crystal	case	functional	remark	reaction enthalpy at 298 K [eV]
reaction Rh(EtCp)(cod)(g) + 15 HCOOH(g) → Rh(s) + 30 CO(g) + 51/2 H2(g)	cod: 1,5-cyclooctadiene	ωB97M(2) with measured sublimation enthalpies	the same calculation in ωB97M-V missed its lab check	23.74
reaction MoHCp(CO)3(g) + 5 O2(g) → Mo(s) + 5 CO2(g) + 3 CO(g) + 3 H2(g)	-	ωB97M-V with measured sublimation enthalpies	this method missed its lab check	-20.19
reaction Ru(cod)(CO)3(g) + 10 H2(g) → Ru(s) + 3 CO(g) + 8 CH4(g)	cod: 1,5-cyclooctadiene	ωB97M(2) with measured sublimation enthalpies	the same calculation in ωB97M-V missed its lab check	-5.60
the reaction 3/2 Zn(C2H5)2(g) + 1/2 [IrCl3]2(g) → Ir(s) + 3/2 ZnCl2(g) + 3/2 C2H4(g) + 3/2 C2H6(g)	-	ωB97M-V with measured sublimation enthalpies	this method missed its lab check	-4.94